Li₂Sn₂S₃ (#12) was studied in r2SCAN, where its 5s orbital population per Sn atom (occupied states) equals 1.8, its Sn 5s-band center vs. VBM (occupied states) equals -5.95 eV, its 5p orbital population per Sn atom (occupied states) equals 1.7, its 3p orbital population per S atom (occupied states) equals 4.9 and its S 3p-band center vs. VBM (occupied states) equals -3.17 eV.